DFT results

DFT (PBEsol) gives a Zn(Cu) center in CoCuO4 (Cmmm, no. 65) (substitution level 1/4) an energy of substitution of -0.9 eV.

DFT (PBE) gives a Bi(Ti) center in O3SrTi (R3m, no. 160) (substitution level 1/7) an energy of substitution of 8.4 eV.